According to r2SCAN, a single F-for-O substitution in a low-density model of amorphous InGaZnO4 at 5.24 g/cm³ (at the oxygen site bound to gallium at 1.84 and 1.84 Å and to zinc at 2.04 Å before defect formation) (remark: a learned potential made the glass; not checked against measurements; one site in one model) has a Fermi level, counted upwards from the conduction band minimum, at which the ion takes two electrons and parts into a neutral O vacancy and a distant ion (charge +1) of 0.37 eV.